DFT results

a 2-atom Re cluster on bare C54-TiSi2(001), lowest flat-lying form / r²SCAN+rVV10 (remark: the thin slab distorts; the surface is metastable, as it has a lower form) / minimum Re-Re interatomic distance in the cluster 2.55 angstrom / shortest adsorbate–Si(surface) distance 2.30 angstrom / net Bader charge of the cluster -2.52 e / cluster net spin magnetic moment from Hirshfeld analysis 0.0 μ_B / adhesion energy of the cluster to the support, without cluster relaxation energy (positive = attractive) 10.11 eV